Computed values

| formula | space group | functional | result |
|---|---|---|---|
| inverse Heusler Fe₂CoGe | - | r2SCAN | plasma frequency 5.96 eV; rms Fermi velocity 4.88 ×10⁵ m/s; resistivity times mean free path 8.50 ×10⁻¹⁶ Ω m²; spin polarisation of current 76 % |
| ZnNi₂O₃(O₂) | Pmmn | r2SCAN+U+rVV10 | calculated band gap 0.0 eV |
| C₆H₆CuIN₂O | P2₁/c | r2SCAN+rVV10 | bulk over shear modulus 2.51; longitudinal sound speed 3.21 km/s; transverse sound speed 1.64 km/s; mean sound speed 1.84 km/s; Debye temperature 243 K; minimum lattice thermal conductivity 0.72 W/(m K) |
| CaCdGe | P-62m | r2SCAN | reflectance (450 nm) 57 %; reflectance (550 nm) 60 %; reflectance (633 nm) 63 %; reflectance (650 nm) 63 % |